A surface Ru atom (bonded to 9 Ru, and to N of the adsorbate; 1.1 Å below the adsorbate-free surface's top heavy atom) beside the adsorbed product of the step SiMe3(NMe2) → SiMe3* + NMe2* on Ru(0001) with one hcp-bound O atom per four top-layer Ru atoms (2×2 periodicity) (areal coverage of 0.99 per square nanometer) was studied in r2SCAN on r2SCAN+rVV10 geometries (remark: the product may have lower forms), where its Bader charge on Ru in the ground state equals 0.15 e and its net Bader charge of the core-ionized ruthenium atom, core-hole charge included equals -0.15 e.